DFT results

formula & space group & case & functional & ħω_min of the three O normal modes (frozen host) [meV] & O LVM energy (middle of 3 modes, fixed host) [meV] & highest vibrational mode energy ħω of O (host atoms fixed) [meV] \\
\hline
Ti$_{3}$SiC$_{2}$ & P6$_{3}$/mmc & O bound to the C vacancy, O at a site neighboring 6 Ti & DFT (r2SCAN) & 52 & 56 & 56 \\